Computed values

At the ωB97M-V without VV10//ωB97X-D3(BJ) level, gaseous HfOCl2 (name: dichlorooxohafnium) (remark: not checked against measurements) shows a mean static electronic polarizability of 9.88 Å³.